Calculated properties

Task: estimate the r²SCAN result for BaAg2GeSe3S (Cm) (remark: doubtful: the cell and its end members may not have kept one structure).
Answer: energy of mixing from BaAg2GeS4 and BaAg2GeSe4 in the I-42m structure 4.081 meV/atom